{"compound": "gas-phase reaction Mo(MeCp)(CO)(NO) + SiH3NHSiH3 → MoH(N(SiH3)2)(MeCp)(CO)(NO)", "system": "second reactant: a molecular model of an imide bridge; surface modeled: silicon nitride", "method": "ωB97X-D3(BJ)", "remark": "the path may end in a higher isomer of the product", "partial charge on the product's molybdenum atom (Hirshfeld scheme) [e]": 0.51}